Formula  Symmetry  Theory  Result
CoIrPtTi  Pmmm  DFT (r2SCAN)  ΔE_hull 1 meV per atom
Mn4NbTi3  Pmmm  DFT (r2SCAN)  ΔE_hull 26 meV per atom
CoCr6Rh5  Immm  DFT (r2SCAN)  ΔE_hull 55 meV per atom
hexagonal antiperovskite Ba3NNa  -  r2SCAN+rVV10  ΔE_hull 0.0 meV per atom; cohesive energy (E_coh) 2.94 eV per atom; density of states at the Fermi energy 0.47 per eV per atom; unrenormalised electronic heat capacity coefficient 5.60 mJ/(mol K²); density ρ 3.49 g/cc
PuI2Br  Immm  r2SCAN+rVV10  ΔE_hull 51 meV per atom
Mn8Ta3Ti  P3m1  DFT (r2SCAN)  ΔE_hull 3 meV per atom
B2Co8LaY  P6/mmm  DFT (r2SCAN)  ΔE_hull 75 meV per atom; density of states at the Fermi energy 0.50 per eV per atom; unrenormalised electronic heat capacity coefficient 14.2 mJ/(mol K²)
Dy3Tb6ThTm2  C2/m  DFT (r2SCAN)  ΔE_hull 47 meV per atom